formula  system  theory  remark  result
P on Si's site with added H near the interface of SiO2 on Si0.75Ge0.25(001) strained to Si  3.5 Å into the Si0.75Ge0.25 from interface 1  HISS  one site in one model; a metastable level in HSE06; the passivant doesn't stay bonded at the defect; the same calculation in HSE06 missed its lab check  thermodynamic charge-state transition energy (+2/+1) from the valence band top of Si$_{0.75}$Ge$_{0.25}$ 0.32 eV; thermodynamic charge-state transition energy (+1/0) from the valence band top of Si$_{0.75}$Ge$_{0.25}$ 0.07 eV
Si vacancy near the interface in a HfO$_{2}$/SiO$_{2}$/Si$_{0.75}$Ge$_{0.25}$(001) stack, Si$_{0.75}$Ge$_{0.25}$ strained to Si  Si$_{0.75}$Ge$_{0.25}$ side, 3.1 Å from interface 1, i.e. the upper (001) face of Si$_{0.75}$Ge$_{0.25}$ meeting SiO$_{2}$  r2SCAN meta-GGA  one site in one model; a metastable level in HSE06; the defect moves or rebonds away from this site; a nearby site is lower; a lower state of another sort isn't counted; the same calculation in HSE06 missed its lab check  thermodynamic charge-state transition energy (-1/-2) from the valence band top of Si$_{0.75}$Ge$_{0.25}$ 0.08 eV
Au on Si's site near the interface of pseudomorphic Si0.75Ge0.25 on Si(001)  2.1 Å inside the Si$_{0.75}$Ge$_{0.25}$ layer from interface no. 1, 4-fold Si coordination  HSE06 hybrid DFT  one site in one model; one charge is only metastable  thermodynamic charge-state transition energy (-1/-2) from the valence band top of Si$_{0.75}$Ge$_{0.25}$ 0.94 eV; trap level (-1/-2) below E$_{C}$ of Si$_{0.75}$Ge$_{0.25}$ -0.02 eV; thermodynamic charge-state transition energy (-1/-2) from the top of the silicon valence band 1.20 eV; trap depth below the Si conduction band, -1/-2 transition -0.07 eV